Calculated properties

## simple hexagonal Sn
LDA (VWN) results
density of states within about 0.2 eV of the Fermi level: 0.493 states/eV per atom
mean Fermi velocity: 14.21 10⁵ m/s

## TaV2MoO6 in R3, +1.6% biaxial strain in the (0001) plane
PBEsol results
density of states within about 0.2 eV of the Fermi level: 0.440 states/eV per atom
spin polarisation near the Fermi level: 73.94 %
largest spin moment on one atom: 1.373 μB